First-principles data

We ran r2SCAN meta-GGA on Ge1 K2 O2 S1 [C2/m] and found that its quadrupole coupling size (S) is 26.9 MHz and its highest NQR line (S) is 13.6 MHz.